Simulation summary

| Formula | Space group | Case | Theory | Result |
|---|---|---|---|---|
| Pd4Au3 | Immm | (010) surface, 7.9 Å film | HISS | E<sub>vac</sub> − E<sub>F</sub> 5.27 eV |
| La<sub>2</sub>Co<sub>2</sub>Si | R-3m | point defect La<sub>i</sub><sup>×</sup>, 35-atom cell, from the pure elements | PET-OMAD-S (machine-learned potential) | E<sub>f</sub> 0.50 eV |